Ag1 Cl1 In1 P1 (P3m1), biaxially strained by +1.5% in the (10-10) plane by PET-OMAD-S+D3(BJ) (machine-learned potential) (remark: without LO-TO splitting) -> maximum zone-center phonon frequency (no LO-TO splitting) 344 cm-1
Ba2 Fe1 O6 Ta1 (P4/mmm) by MACE-MPA-0 (machine-learned potential) (remark: without LO-TO splitting) -> maximum zone-center phonon frequency (no LO-TO splitting) 652 cm-1
Ni4 O8 Si1 Ti1 (F-43m) by rigid-ion Morse (force field) (remark: without LO-TO splitting) -> maximum zone-center phonon frequency (no LO-TO splitting) 881 cm-1
Ge5 N8 Si1 (F-43m) by DFT (PBE) (remark: without LO-TO splitting) -> maximum zone-center phonon frequency (no LO-TO splitting) 826 cm-1